First-principles data

formula	space group	system	experiment	theory	remark	result
α-Ga2O3	R-3c	Sb on Ga's site, neutral, 1e20 defects/cm³	-	r²SCAN + T-matrix and Boltzmann transport	this method missed its lab check	mean phonon-defect scattering rate τ⁻¹ at 1.5 THz from the mass perturbation VM alone 0.16 ns⁻¹; mean phonon-defect scattering rate τ⁻¹ at 2 THz from the mass perturbation VM alone 0.65 ns⁻¹; mean phonon-defect scattering rate τ⁻¹ at 3 THz from the mass perturbation VM alone 8.2 ns⁻¹; mean phonon-defect scattering rate τ⁻¹ at 4 THz from the mass perturbation VM alone 35 ns⁻¹; mean phonon-defect scattering rate τ⁻¹ at 6 THz from the mass perturbation VM alone 23 ns⁻¹; mean phonon-defect scattering rate τ⁻¹ at 8 THz from the mass perturbation VM alone 24 ns⁻¹
the gas-phase dissociative ionization e⁻ + MnOCl → MnCl⁺ + O + 2 e⁻	-	-	-	B2GP-PLYP-D3(BJ)//ωB97X-D3(BJ)	not checked against measurements	thermochemical onset at 0 K 11.62 eV
polar orthorhombic (Pca21) ZrO2 with Lu on 18.8% of the cation sites and compensating vacancies on 4.69% of the O sites	-	stress-free, one quasi-random Zr26Lu6O61 cell, single domain, axis 1 the long one and 3 along the polarization as counted from fluorite	-	HSE06	not checked against measurements; the polar phase is strongly distorted	piezoelectric tensor component e31 0.40 C/m2; piezoelectric tensor component e32 -0.76 C/m2; piezoelectric tensor component e15 0.15 C/m2; piezoelectric tensor component e24 0.52 C/m2
surface decomposition of HCO* to CO* + H* on the Si termination of CoSi2(111)	-	-	-	rev-vdW-DF2	this method missed its lab check	transition-state energy relative to the adsorbed reactant 1.01 eV
the reaction SiCl2CH3* → CH3* + SiCl2* on Co/Si-terminated CoSi(100)	-	-	-	rev-vdW-DF2	this method missed its lab check	transition-state energy relative to the adsorbed reactant 0.93 eV
dissociation of adsorbed IrF into adsorbed Ir and F on Ir(211) with 16.4 preadsorbed B atoms per nm²	-	1.09 nm² of surface per periodic cell	-	harmonic transition-state theory on optB88-vdW//rev-vdW-DF2	the same calculation in rev-vdW-DF2 missed its lab check on clean surfaces' barriers; the surface itself rearranges; an adsorbed state may be short-lived; the saddle has no imaginary mode on a rigid slab	log10 of the reverse rate constant in s⁻¹ at 300 °C, per site at unit coverages 0.0
Al	Fm-3m	interstitial B, most stable site, B next to 6 Al, B taken from α-rhombohedral B	-	PBEsol on rescaled r²SCAN geometries	the same calculation in r2SCAN missed its lab check on heats of solution	solution energy without ZPE correction 1.51 eV
HfZrO4	Pc	W on Hf's site, net spin 0 μB at charge +2 and 1 μB at charge +1	-	HSE06	such values missed their lab check	emission linewidth at 0 K for electron capture by the +2 charge state 0.52 eV
bare cubic TaN(100), distorted	-	C atom (in C3H10NSi; bonded to 3 H and Si, and to Ta of the surface) of reacted SiMe3(NHSiMe3) (split into C3H10NSi (on Ta) and C3H9Si (on Ta)), coverage 0.65 per nm²	-	r²SCAN ΔSCF on r²SCAN+rVV10 geometries	its lab check passed, but had no case like this; the thin slab distorts; the surface is metastable, as it has a lower form; the slab is probably too thin, so it may be 0.4 eV off; other products may be lower	C 1s binding energy (referenced to the Fermi level, calibrated to one measured line) 284.92 eV
chlorotrimethylsilane on the bare NiAl(110) surface	-	molecular adsorption, coverage 1.08 nm⁻²	-	r²SCAN+rVV10	-	closest nonbonded contact between adsorbate Cl and surface Al 3.19 Å; largest-magnitude change in Si-Cl bond length on adsorption (signed) 0.023 Å
OH-terminated amorphous Ta2O5 (4.7 OH nm⁻²)	-	reaction Ru(acac)3 → Ru(acac)2* + acac* (Ru(acac)3 = tris(acetylacetonato)ruthenium), cell footprint 1.27 nm²	-	rev-vdW-DF2//r²SCAN+rVV10	not checked against measurements; one patch of a glass that a learned potential made; other bonds change too; the slab has a lower form	reaction energy to the adsorbed products relative to the separated reactants (annealed surface) 0.29 eV
fluorinated m-HfO2(-111), F areal density 18.3 × 10¹⁴ cm⁻²	-	ligand transfer F* + BCl3 → Cl* + BFCl2, which hands Cl to a top Hf atom (originally bonded to 5 F and 3 O; already with 1 Cl in place of as many F), simulation cell with a 1.31 nm² cross-section parallel to the surface	-	r²SCAN+rVV10	the starting surface has a lower form; the surface is metastable, as it has a lower form	ΔZPE of activation from the adsorbed state 0.00 eV; ΔZPE of the transition state relative to the separated reactants 0.01 eV; zero-point vibrational energy correction to the adsorption energy before reaction 0.02 eV
gas-phase dissociation GaEt2⁻ → GaEt + C2H5⁻	-	-	-	ωB97M-V//ωB97X-D3(BJ)	not checked against measurements	energy of dissociation at 0 K 2.49 eV
cubic diamond (C)	-	Zn interstitial, neutral defects at 1e20 cm⁻³	-	PBEsol (partly with r²SCAN force constants) + T-matrix and Boltzmann transport	the same calculation in r2SCAN missed its lab check; from a small supercell, whose images affect the defect strongly	phonon thermal conductivity at 300 K with mean free paths limited to 20 nm by boundary scattering 57.7 W/(m·K); phonon thermal conductivity at 300 K with mean free paths limited to 100 nm by boundary scattering 134 W/(m·K); phonon thermal conductivity at 300 K with mean free paths limited to 1000 nm by boundary scattering 223 W/(m·K)
the gas-phase reaction Zn(acac)2(NMe3) → Zn(acac)2 + NMe3	-	acac: acetylacetonato	-	PBE0-D3(BJ)	not checked against measurements	bond dissociation enthalpy, ΔH_298 43.2 kJ mol⁻¹; ΔS_rxn at 298 K and 1 bar 145 J/(mol K)
amorphous ternary oxide containing gallium and zinc in a mole ratio of 5 to 1	-	Zn atom (bonded to 5 O; to 4 O without the defect; 3.38 Å from the defect) at interstitial H (charge +1; as a hydroxyl; nearest metals Ga at 2.3 Å, Ga at 2.4 Å, Ga at 2.5 Å, Ga at 2.5 Å and Ga at 3.1 Å)	-	LAK on r²SCAN geometries	such values missed their lab check; a learned potential made the glass; the sign means little, as η is near 1	⁶⁷Zn NMR quadrupolar coupling parameter C_Q -18.7 MHz
Ru(0001) with one hcp-bound O atom per four top-layer Ru atoms (2×2 periodicity)	-	C atom (in C3H9Si; bonded to 3 H and Si; one of 3 alike) of reacted SiMe3Cl (split into C3H9Si (on O) and Cl (on Ru)), adsorbate coverage of 0.99 per nm²	-	PBEsol ΔSCF on r²SCAN+rVV10 geometries	not checked against measurements; other products may be lower	C 1s XPS chemical shift vs. C bonded to 3 H and Si in TMCS vapor with the work function of the adsorbate-free surface added -1.05 eV
surface decomposition of SiF2I2* to SiFI2* + F* on the Si termination of NbSi2(10-12)	-	-	-	harmonic transition-state theory on rev-vdW-DF2	this method missed its lab check on barriers; a lower path, on which other bonds change too, may exist; DFT didn't follow the whole path	log₁₀ of the forward rate constant kf (s⁻¹) at 200 °C 5.0; log₁₀ of the forward rate constant kf (s⁻¹) at 300 °C 6.2; log₁₀ of the forward rate constant kf (s⁻¹) at 400 °C 7.1; log10 of the reverse rate constant in s⁻¹ at 300 °C, per site at unit coverages -1.1; log10 of the reaction probability per gas-surface collision at 300 °C -6.3
Si2W	#139	(1 1 0) facet, C11b structure, 15.9 Å thick slab, relaxed (1×1) surface cell, cleaved at an interlayer spacing of 2.27 Å, mixed W–Si termination on both surfaces	Si2W (I4/mmm): work function 4.7 eV (300 K)	r²SCAN	-	electron work function 4.2 eV
[Zr(C2H3O2)(OH)4(H2O)]- (solvent: water)	-	octahedral, singlet, ligand bound by 1 carboxyl O; ligand, in any protonation state: acetate	-	ωB97M-V/SMD//B3LYP-D4 with 12 explicit outer waters	-	Σq_IAO(outer H2O) -0.44 e
4H-SiC	P63mc	B on C's site, 4H polytype, charge +1, spin 1, on the quasi-cubic site of C, about Cs symmetry, nucleus: Si with 3 C at 1.86 to 1.89 Å and 1 B at 2.01 Å, 2.01 Å from the atom with the most spin, mean of 2 alike	-	HSE06	the ground state is unsure; the isotropic part lacks core polarization	smallest-magnitude principal value of the ²⁹Si hyperfine tensor -12.5 MHz; intermediate-magnitude principal value of the ²⁹Si hyperfine tensor 15.9 MHz; ²⁹Si principal hyperfine coupling constant of largest magnitude 16.4 MHz
a single W adatom on Ta(110) with In in a quarter of its top layer	-	-	-	r²SCAN+rVV10	not checked against measurements; a lower route may have been missed; the added element's arrangement is assumed	Ea (exchange mechanism, adatom with surface atom) 0.983 eV
polar orthorhombic (Pca21) ZrO2 with La on 6.25% of the cation sites and compensating vacancies on 1.56% of the O sites	-	(111) film at +1% biaxial strain, one quasi-random Zr30La2O63 cell	-	r²SCAN+rVV10	-	average Born effective charge of La 4.30 e; average Born effective charge of Zr 5.35 e; average Born effective charge of O -2.68 e
rutile-phase TiO2 doped substitutionally with 1 Sr in place of Ti and interstitially with 2 H per 16 formula units	-	most stable of the configurations considered, sp. gr. P1, a ≤ b (ideal rutile axes), single domain at 0 K, cell fixed at its stress-free shape and volume	-	PBEsol	the same calculation in r2SCAN+rVV10 missed its lab check; the rutile cell can't hold a distortion that may lower it; undoped rutile TiO2 comes out much too soft	effective dielectric constant along the c axis over a ±1 MV/cm field range 171; polarization change ΔP from 0 to 1 MV/cm along the stiffer of the ±c directions 13.95 μC cm⁻²; energy storage density at 1 MV/cm in the stiffer direction along the c axis 6.65 J/cm³; electric polarisation induced by a 1 MV/cm field in the more polarisable sense of the c axis 16.15 μC cm⁻²; stored energy density W at E = 1 MV/cm (E ∥ c, softer sense) 7.97 J/cm³